* rhombohedral Cu$_6$Zn(10$\bar{1}$1) slab (R$\bar{3}$, #148), film thickness 12.7 Å: WC density of states N(E) averaged over approximately E$_F$ ± 0.2 eV 0.311 states/eV per atom